According to HSE06 hybrid DFT, a neutral In self-interstitial (In<sub>i</sub>) in tetragonal Ca<sub>2</sub>Pt<sub>3</sub>InAl<sub>4</sub> (No. 115) (30-atom supercell) has a density of states within about 0.4 eV of the Fermi level of 0.354 states/eV per atom.
At the revTPSS level, monoclinic Ag<sub>2</sub>In<sub>2</sub>GeO<sub>6</sub> (No. 12) shows a mean electron effective mass of 0.39 m_e.
At the r2SCAN meta-GGA level, As substituting for Sn in NiAuSnSb (P3m1) (1 in 9) shows a lattice constant a of 4.126 Å, a lattice constant c of 5.363 Å, a mean distance from the doped site to its 6 nearest neighbours of 2.692 Å and a change in volume per atom of -0.500 %.
According to DFT (PBEsol), the (110) face of tetragonal Gd<sub>2</sub>AgZn (No. 123) (7.6-Å-thick slab) has a calculated band gap of 0.00 eV.
According to r2SCAN meta-GGA, an In dopant on a Ti site (In<sub>Ti</sub>) in n = 2 Ruddlesden–Popper Sr<sub>3</sub>Ti<sub>2</sub>O<sub>7</sub> (1 of 8 replaced) has a lattice constant a of 3.936 Å, a lattice constant c of 20.43 Å, a mean distance from the doped site to its 6 nearest neighbours of 2.093 Å and a change in volume per atom of 2.171 %.
According to DFT (PBEsol), rhombohedral LaIrNi<sub>2</sub> (No. 160) has a volume of 18.4 Å³/atom.
According to r2SCAN+D3(BJ)-ATM+SOC, the (001) face of monoclinic In<sub>2</sub>Al (No. 15) (11.1-Å-thick slab) (remark: doubtful) has a density of states within about 0.2 eV of the Fermi level of 0.463 states/eV per atom.
At the HSE06 hybrid DFT level, monoclinic Ni<sub>6</sub>CuAgSnPb<sub>11</sub> (No. 6) shows a formation energy of 0.07 eV/atom.
At the r2SCAN meta-GGA level, an Ir substitutional (Ir<sub>Fe</sub>) in hcp Fe (No. 194) (1 of 36 replaced) (remark: doubtful: the cells may be in different spin or electronic states, so their differences needn't come from the stated change) shows a net spin moment of the cell of 91.13 μB.
According to PBEsol+DMFT, Ni has a largest lasting moment of a d shell in the paramagnet of 0.314 μB and a largest instantaneous moment of a d shell of 1.039 μB.
According to r2SCAN meta-GGA, Ti3Al7 (P-1) has a lattice constant a of 3.896 Å, a lattice constant b of 5.630 Å and a lattice constant c of 7.501 Å.
At the r2SCAN+rVV10 level, a 2D sheet of NiBi<sub>2</sub>F<sub>8</sub> shows an electron affinity of 5.00 eV.
According to r2SCAN meta-GGA, orthorhombic CoNi<sub>3</sub>Cu<sub>3</sub> (No. 44) has a lattice constant a of 2.473 Å, a lattice constant b of 3.561 Å, a lattice constant c of 17.39 Å, a density of 9.232 g/cm³, a mean distance to the nearest neighbour of 2.442 Å and a mean distance from Ni to its 12 nearest neighbours of 2.484 Å.
At the r2SCAN meta-GGA level, Pb2HfNbO6 (Fm-3m) shows a density of states within about 0.4 eV of the Fermi level of 0.380 states/eV per atom and a highest zone-centre vibration of the computed cell of 799.8 cm⁻¹.
According to DFT (PBEsol), tetragonal La<sub>3</sub>Co<sub>2</sub>Si<sub>2</sub>N<sub>3</sub> (No. 139) has a bulk modulus of 155 GPa.
According to DFT (PBEsol), a neutral P monovacancy (V<sub>P</sub>) (next to 3 B) in monoclinic InB<sub>4</sub>P<sub>5</sub> (No. 8) (30-atom supercell) has a density of states within about 0.4 eV of the Fermi level of 0.128 states/eV per atom.